- bare Cu(111) surface, intact adsorbed AlMeCl2, coverage 1.14 × 10¹⁴ cm⁻²: r2SCAN on r2SCAN+rVV10 geometries work function with the adsorbate 4.95 eV